Simulation summary

A Ce dopant on a Zn site in IGZO (ZnInGaO4) (R3m, no. 160) was studied in r2SCAN, where its Bader charge of the Ce atom (defect charge +2) equals 2.35 e.